Simulation summary

a-Si2N2O with mixed termination (1.7 NH2 + 3.4 OH + 3.4 NH per nm²), reaction O-H* + MoCl5 → O-MoCl4* + HCl at a full inhibitor layer of (dimethylamino)trimethylsilane (bound by SiMe3(NMe2) + H* → SiC3H9* + C2H7N; 2.5 per nm²), less one molecule per cell,, 1.18 nm² supercell | optB88-vdW//r2SCAN+rVV10 (remark: not checked against measurements; an unconfirmed saddle; its edge-sharing tetrahedra may be unusually reactive; one patch of a glass that a learned potential made; the slab has a lower form) | transition-state energy relative to the separated reactants: -0.31 eV | activation energy from the adsorbed state: 0.59 eV | ΔE‡ shift of the TS level by the inhibitor (inhibited − uninhibited, best site on each): 0.64 eV
iridium (Ir) (Fm-3m), ledge along [011] on the (100)-oriented surface, unreconstructed, monatomic height | RPBE on rescaled PBEsol geometries (remark: not checked against measurements; not converged with the slab's thickness or the k-mesh; fitted to a few narrow terraces) | step-step interaction coefficient A (energy per unit length A/w², terrace width w): 290 meV Å
alpha-gallium nitride, lithium substitutional on gallium (LiGa), charge -2, atom: N with 3 Ga at 1.88 to 1.89 Å and 1 Li at 2.03 Å, 2.0 Å from the defect | r2SCAN ΔSCF (remark: such values missed their lab check) | N 1s XPS chemical shift relative to the defect-free host: -1.76 eV | initial-state N 1s binding-energy shift with respect to the pristine crystal: -1.86 eV | ΔE_B(N 1s) due to final-state effects (vs. the pristine host): 0.10 eV
an extra Cu atom in amorphous InGaZnO4, mean over cells' lowest sites | r2SCAN (remark: not checked against measurements; a learned potential made the glass) | (+2/+1) double donor level above the valence band: 1.09 eV
the third intermediate in the aqueous oxidation of the Ge-S bond of GeH2(OH)-SGeH3 (a cluster model of GeS2) by H2O2, 3 further explicit waters, etchant at 1 mol/L, multistep oxidation; at this point: adduct after the oxidant has split | ωB97M-V/SMD//B3LYP-D4 | Wiberg bond index of the Ge–S bond to the leaving group: 0.74 | net atomic charge of the germanium centre from intrinsic atomic orbitals: 0.87 e | IAO partial charge of the leaving sulfur atom: 0.48 e
non-crystalline Al2O3 on top of a single WSe2 monolayer, mean line of the regular O atoms inside the amorphous Al2O3 in a stack | PBEsol ΔSCF on HSE06+D3(BJ) geometries (remark: one small model of the interface) | core-level O 1s binding energy (from the valence band maximum of monolayer WSe2, calibrated to one measured line): 531.20 eV
WC (P-6m2), H migration by the interstitial mechanism | RPBE on rescaled r2SCAN geometries (remark: not checked against measurements) | activation energy for migration along [001] neglecting zero-point energy: 0.59 eV | migration energy E_m along [001] including r2SCAN ZPE: 0.47 eV
O vacancy holding two H in amorphous In-Ga-Zn oxide (In:Ga:Zn = 2:1:2), averaged over sites | DD-PBE0 + transition-state theory with r2SCAN prefactors (remark: a learned potential made the glass; not checked against measurements; a larger cell would probably lower r2SCAN's barrier at some sites) | common logarithm of the lowest-barrier rate per second for one of two metal-bound H moving to form a hydroxyl, the other H staying on metal, q = 0, 100 °C: -2.7 | common logarithm of the lowest-barrier rate per second for one of two metal-bound H moving to form a hydroxyl, the other H staying on metal, q = 0, 250 °C: 1.8 | common logarithm of the lowest-barrier rate per second for one of two metal-bound H moving to form a hydroxyl, the other H staying on metal, q = 0, 400 °C: 4.4